Computed values

Calculations on Ni5 Zn3 [Cmmm] with r2SCAN yield a net magnetization of 0.14 Bohr magnetons per atom.
With r2SCAN, we obtain for NbO-type MoN a net magnetization of 0.00 Bohr magnetons per atom.
With a photodiode's simulation (drift-diffusion from r²SCAN+rVV10 and HSE06, with an input set by hand), we obtain for InSiSe3 [P-31m] (wavelength: 470, thickness: 400, diameter: 20, bias: 0.8, gap: HSE06, bands: semilocal, shift: -0.28) (remark: with an input set by hand) a photodiode 3 dB bandwidth of 22.64 GHz, a QE (λ = 470 nm) of 99 %, a bandwidth-efficiency product (BEP) of 22.41 GHz and a saturation photocurrent per unit area of 4671.8 A/cm².
Calculations on the (211) B4 Lu1 W1 surface [Pbam] with r2SCAN yield a surface energy of 2.48 J m⁻².
Calculations on Nb1 O5 U1 [Pbcm] with r2SCAN yield a volume of 14.1 Å^3/atom.
Calculations on Cu3As [I-43d] with r2SCAN yield a shear modulus μ of 42 GPa.
With r²SCAN+rVV10, we obtain for Zn3CoTe4 [P-43m] a volume of 27.6 Å^3/atom.
Calculations on PdIn [P6/mmm] with r²SCAN+rVV10 yield a shear modulus μ of 48 GPa and a modulus of elasticity of 127 GPa.